body-centered tetragonal NbO$_2$ (space group I4$_1$/a), H at the O position, on the 16f site with 3 Nb neighbours at a mean 2.04 Å, with the pure elements as reservoirs | HSE06 hybrid DFT (remark: not checked against measurements) | formation energy with Fermi level at valence band top (charge 0): 4.77 eV
Pca2₁ ZrO$_2$, (001) film at -2% biaxial strain | DFT (PBEsol) (remark: not checked against measurements) | computed band gap: 3.8 eV
deposition of solid Ru from gaseous Ru(CH$_2$CHCHCH$_2$)(CO)$_3$ and O$_3$ by Ru(CH$_2$CHCHCH$_2$)(CO)$_3$ + 11 O$_3$ → Ru + 7 CO$_2$ + 3 H$_2$ + 11 O$_2$, with all other species gaseous | optB88-vdW//rev-vdW-DF2 (remark: this method missed its lab check, putting depositions too far uphill) | electronic reaction energy: -38.05 eV | reaction free energy with each gas at 1 bar (200 °C): -43.93 eV | reaction free energy with each gas at 1 bar (300 °C): -45.10 eV | reaction free energy with each gas at 1 bar (400 °C): -46.24 eV
CO$_2$ on NH-terminated TiN(111), with 1 ML NH in the next-layer N sites, coverage 1.08 per nm², intact | r2SCAN+rVV10 (remark: not checked against measurements; an idealized termination; at best metastable, as a reacted form is lower in r2SCAN+rVV10) | adsorption energy (negative if bound): -0.19 eV
amorphous In-Ga-Zn oxide (In:Ga:Zn = 4:2:3), Ga atom (bonded to 4 O; 2.66 Å from the defect) at interstitial H (charge -1; as a hydroxyl; nearest metals Zn at 2.7 Å, Ga at 2.7 Å, Zn at 2.7 Å, In at 2.8 Å and In at 3.0 Å) | r2SCAN meta-GGA (remark: such values missed their lab check; a learned potential made the glass; metals trap two of the electrons, and in HSE06 such forms are almost never as stable as charge +1; includes a lasting rearrangement of the glass; the sign means little, as η is near 1) | quadrupole coupling C_Q of ⁷¹Ga: 22.9 MHz | field-gradient asymmetry η: 0.90
InGaZnO$_4$ (amorphous, low density, 5.53 g/cm³), interstitial H (charge 0; as H on metal; nearest metals Zn at 1.8 Å, Zn at 1.8 Å, Zn at 3.4 Å, Zn at 3.4 Å and Ga at 3.5 Å) | HSE06 on r2SCAN geometries (remark: not checked against measurements; a learned potential made the glass; this form is never the stable one in HSE06) | standard deviation of the whole ESR pattern from In, Ga and H hyperfine splittings: 18.3 mT | standard deviation of the whole ESR pattern from In, Ga and H hyperfine splittings (without the nucleus that adds most): 3.6 mT | participation ratio of the spin (as a share of a cell of about 170 atoms): 0.034
m-HfO$_2$, vacancy–vacancy defect pair (V$_{\mathrm{O}}$–V$_{\mathrm{O}}$), charge -3, spin 1/2, on the O site with 4 Hf at a mean 2.20 Å and the O site with 4 Hf at a mean 2.20 Å, about Ci symmetry, nucleus: Hf with 6 O at 2.06 to 2.28 Å, 3.36 Å from the atom with the most spin, mean of 2 alike | PBEsol on HSE06 geometries | net spin on the atom (in its Voronoi cell): 0.062 electrons
I-transfer step from adsorbed SiI(CH$_3$)$_2$ to the Cu(111) surface, SiI(CH$_3$)$_2$* → Si(CH$_3$)$_2$* + I* | harmonic transition-state theory on optB88-vdW//rev-vdW-DF2 (remark: the same calculation in rev-vdW-DF2 missed its lab check on barriers) | log10 of the backward rate constant in s⁻¹ (300 °C, per site at unit coverages): 11.6